DFT results

Task: estimate the HSE06 hybrid DFT result for RbKAlF5 (Pmmm) (+1.5% [010]/[100] shear strain).
Answer: computed band gap 8.45 eV

Q: What does HSE06 hybrid DFT give for Co2AlSi (Fm-3m) (+0.8% isotropic strain within the (110) plane)?
A: The computed band gap is 0.00 eV.

Task: estimate the r2SCAN meta-GGA result for Ta3NbAsN3 (Cm).
Answer: computed band gap 0.00 eV

Q: What does evGW0@r²SCAN give for KSc2BiO6 (R3) (at 8 GPa)?
A: The computed band gap is 3.38 eV.

Q: What does DFT (PBEsol) give for ZrGe2C3 (Imm2)?
A: The computed band gap is 0.79 eV.

Task: estimate the HSE06 hybrid DFT result for W3Si4 (I4/mmm).
Answer: computed band gap 0.00 eV

Q: What does HSE06 hybrid DFT give for tetragonal SiS2 (-0.8% isotropic strain within the (110) plane)?
A: The computed band gap is 4.18 eV.

Task: estimate the HSE06 hybrid DFT result for MgPdZn2 (P4/mmm).
Answer: computed band gap 0.00 eV